{"compound": "amorphous Zr50Ti36La14 oxide", "method": "r2SCAN meta-GGA", "remark": "a learned potential made the glass", "static dielectric constant": 25.0}
{"compound": "amorphous SiMgON (31.9 at.% Si, 8.5 at.% Mg, 34 at.% O and 25.6 at.% N)", "method": "r2SCAN meta-GGA", "remark": "a learned potential made the glass", "static dielectric constant": 7.97}
{"compound": "amorphous Sn71W18In11 oxide", "method": "r2SCAN meta-GGA", "remark": "a learned potential made the glass", "static dielectric constant": 14.2}
{"compound": "amorphous Si nitride", "method": "r2SCAN meta-GGA", "remark": "a learned potential made the glass", "static dielectric constant": 9.34}
{"compound": "amorphous Si61Al39 oxynitride with 50% N", "method": "r2SCAN meta-GGA", "remark": "a learned potential made the glass", "static dielectric constant": 7.41}
{"compound": "amorphous SiAlON (34.6 at.% Si, 5.2 at.% Al, 27.1 at.% O and 33.2 at.% N)", "method": "r2SCAN meta-GGA", "remark": "a learned potential made the glass", "static dielectric constant": 7.09}
{"compound": "amorphous silicon phosphorus boron oxide (P/(Si+P+B) = 0.3, B/(Si+P+B) = 0.2)", "method": "r2SCAN meta-GGA", "remark": "a learned potential made the glass", "static dielectric constant": 4.34}
{"compound": "amorphous Si90B10 oxynitride with 20% N", "method": "r2SCAN meta-GGA", "remark": "a learned potential made the glass", "static dielectric constant": 4.20}
{"compound": "amorphous SiAlON (33 at.% Si, 5.4 at.% Al, 37 at.% O and 24.7 at.% N)", "method": "r2SCAN meta-GGA", "remark": "a learned potential made the glass", "static dielectric constant": 6.25}
{"compound": "amorphous Si88Zr12 oxide", "method": "r2SCAN meta-GGA", "remark": "a learned potential made the glass", "static dielectric constant": 4.52}
{"compound": "amorphous Si62La17Al16Y5 oxynitride with 40% N", "method": "r2SCAN meta-GGA", "remark": "a learned potential made the glass", "static dielectric constant": 11.5}
{"compound": "amorphous boron yttrium silicon oxide (Y/(B+Y+Si) = 0.33, Si/(B+Y+Si) = 0.24)", "method": "r2SCAN meta-GGA", "remark": "a learned potential made the glass", "static dielectric constant": 8.05}